DFT results

amorphous HfO2 with 6.7 OH per nm², reaction Ge2H6 → GeH2(GeH3)* + H*, 1.19 nm² cell, gas at 10 Pa / transition-state theory on HSE06-D3(BJ)//r2SCAN+rVV10 (remark: r2SCAN+rVV10 missed its lab check on sticking probabilities; one patch of a glass that a learned potential made; other bonds change too; with estimated vibrations) / log10 of the forward rate constant from the adsorbed state (s⁻¹) at 250 °C -2.6